{"compound": "La2Sc2N3F3", "space_group": "Pm", "method": "PBEsol", "calculated smallest direct gap [eV]": 2.006}
{"compound": "Ga3AlP4 (gallium aluminum phosphide)", "space_group": "P-4m2", "method": "PBE", "calculated smallest direct gap [eV]": 1.685}
{"compound": "Na3PBr6", "space_group": "Fm-3m", "system": "under 1 GPa pressure", "method": "HSE06", "calculated smallest direct gap [eV]": 3.084}
{"compound": "InAl3As4 (indium aluminum arsenide)", "space_group": "Pm", "method": "PBE0@PBE", "calculated smallest direct gap [eV]": 2.593}